Within HSE06, a Pb self-interstitial (Pb_i) in galena (PbS) (remark: further charges may be stable) is found to have an ε(2+/+) − E_v of 0.81 eV, an E_c − ε(2+/+) of 0.00 eV, an ε(+/0) − E_v of 0.81 eV and an E_c − ε(+/0) of 0.00 eV. F on S's site in Pd3P2S8 (space group P-3m1) (site 2d at 1/3 2/3 0.6) was studied in HSE06, where its ε(+/0) − E_v equals 1.99 eV, its E_c − ε(+/0) equals 0.61 eV, its ε(0/-) − E_v equals 2.06 eV and its E_c − ε(0/-) equals 0.53 eV. N on Se's site in MgCd2ZnSe4 (space group I-4) was studied in DD-RSH-CAM (remark: further charges may be stable), where its ε(+/-) − E_v equals 0.80 eV and its E_c − ε(+/-) equals 2.05 eV. The F–C complex (F_i–C_Si) in diamond cubic Si (space group Fd-3m) was studied in r2SCAN, where its ε(+/-) − E_v equals 0.60 eV.